Calculated properties

We ran optB88-vdW//rev-vdW-DF2 on AlHF2 on Mo(110) (remark: the same calculation in rev-vdW-DF2 missed its lab check on binding energies; a bond is so stretched that an adsorbate may be little more than its pieces) and found that its adsorption Gibbs free energy ΔG_ads(T, p) at T = 200 °C and p = 10 Pa, harmonic approximation is -1.17 eV, its adsorption Gibbs free energy ΔG_ads(T, p) at T = 300 °C and p = 10 Pa, harmonic approximation is -0.92 eV and its adsorption Gibbs free energy ΔG_ads(T, p) at T = 400 °C and p = 10 Pa, harmonic approximation is -0.68 eV.
When CHCOH adsorbed on Ru(10-15) is calculated with rev-vdW-DF2 (remark: this method missed its lab check on binding energies), the adsorption Gibbs free energy ΔG_ads(T, p) at T = 200 °C and p = 10 Pa, harmonic approximation is -2.53 eV, the adsorption Gibbs free energy ΔG_ads(T, p) at T = 300 °C and p = 10 Pa, harmonic approximation is -2.25 eV and the adsorption Gibbs free energy ΔG_ads(T, p) at T = 400 °C and p = 10 Pa, harmonic approximation is -1.98 eV.